formula & functional & bulk modulus [GPa] \\
\hline
cubic perovskite YRh₃B & DFT (r2SCAN) & 193 \\